Computed values

We ran DFT-r2SCAN on tetragonal CaMg₂Ge (P4/nmm, no. 129) and found that its ε_2^inter(0.5 eV) is 21, its ε_2^inter(0.75 eV) is 14, its ε_2^inter(1 eV) is 10, its ε_2^inter(1.25 eV) is 17, its ε_2^inter(1.5 eV) is 19 and its ε_2^inter(2 eV) is 24.